Calculations on an antimony dopant on a silicon site in Ta4SiSe8 (No. 216) (1-in-4 replacement) with vdW-DF3-opt2 yield a DOS near E_F (about ±0.4 eV) of 0.552 states/eV per atom.
With vdW-DF2, we obtain for a neutral cobalt antisite on the platinum site in Fe3Co4Pt (No. 139) (32-site supercell) a DOS near E_F (about ±0.4 eV) of 0.951 states/eV per atom, a spin polarisation near the Fermi level of -55.25 %, a cell spin magnetic moment of 61.15 μ_B and a maximum local spin moment of 2.718 μ_B.